When the (101̄2) B4 Sc1 V1 surface [#191] is calculated with DFT-r2SCAN, the surface energy γ is 2.8 J m-2.

When the (001) surface of perovskite CaZrS3 [Pnma] is calculated with r²SCAN+rVV10, the surface energy γ is 0.8 J m-2.

When the (100) surface of MgZr5Ru6 [Immm] is calculated with DFT-r2SCAN, the work function Φ is 4.2 eV.

We ran DFT-r2SCAN on Mg1 Ru2 Sb1 [#225] and found that its mass per unit volume is 9.46 g/cm^3, its E_hull (compound itself excluded from the hull) is 39 meV per atom, its cohesive energy of the solid is 4.44 eV per atom and its density of states at the Fermi level is 0.35 per eV per atom.

We ran r²SCAN+rVV10 on Mg1 O20 V8 [#2] and found that its shear modulus of elasticity is 43 GPa and its E-modulus is 110 GPa.

We ran r²SCANh on Bi4 O11 Ta2 [#2] and found that its high-frequency dielectric constant ε∞ is 5.33, its lowest Γ-point optical vibrational wavenumber is 43 1/cm and its highest Γ-point phonon frequency including LO–TO splitting is 916 1/cm.

We ran DFT-r2SCAN on LaNi5H7 [P63mc] and found that its mean atomic volume is 8 Å³ per atom.

We ran perturbation theory (r²SCAN) on NbSe2Br2 [P-1] and found that its electronic relative permittivity εel provided to AMSET is 6.1.

We ran r²SCAN+rVV10 on F6 Rb3 Rh1 [#225] and found that its mean atomic volume is 19 Å³ per atom.

When Ni1 O4 Ta1 [#109] (gap: HSE06, wavelength: 201, period: 104, width: 31, height: 156) is calculated with Meep, on r²SCAN with the gap of HSE06, the extinction ratio of the wire-grid polariser at a wavelength of 201 nm is 36.1 dB and the WGP transmittance at 201 nm is 26 %.

We ran Boltzmann equation in r²SCAN, with Pt's mass set to 57.5 on ZnPt3O6 [Cmmm] (temperature: 300, mass of: Pt, mass: 57.5) and found that its r2SCAN Boltzmann-transport lattice thermal conductivity κ_lat at 300 K, averaged over x, y and z, with the mass of one element artificially changed is 18.53 W/(m K), its phonon thermal conductivity κph in the highest-κ direction at 300 K, from the Boltzmann equation with r2SCAN and a modified mass for one element is 25.33 W/(m K), its smallest principal component of the lattice thermal conductivity tensor at 300 K from the Boltzmann transport equation with r²SCAN and a modified mass for one element is 13.91 W/(m K), its r2SCAN-BTE phonon thermal conductivity anisotropy factor (highest/lowest direction) at 300 K after changing the atomic mass of one element is 1.82, its direction-averaged κL at 300 K without isotope scattering (r2SCAN phonon BTE, modified atomic mass for one element) is 18.83 W/(m K) and its average frequency-normalised phonon broadening at 300 K from Boltzmann transport in r2SCAN with a modified mass for one element is 1.58 %.

When As1 Gd3 O7 [#62] is calculated with DFT-r2SCAN, the B0 is 143 GPa.

We ran DFT-r2SCAN on CsCo3O6 [C2/m] and found that its B0 is 73 GPa.

We ran Meep, on r²SCAN on Au4 Ca11 In9 [#65] and found that its extinction ratio of the wire-grid polariser at a wavelength of 365 nm is 21.2 dB and its WGP transmittance at 365 nm is 64 %.

When Al1 O5 Ti2 [#12] is calculated with DFT-r2SCAN, the mean atomic volume is 11 Å³ per atom.

As measured, Ho2O3 (Ia-3) has a density of 8.41 g/cm³. We ran DFT-r2SCAN on Ho2O3 [C2/m] and found that its mass per unit volume is 9.36 g/cm^3 and its E_hull (compound itself excluded from the hull) is 31 meV per atom.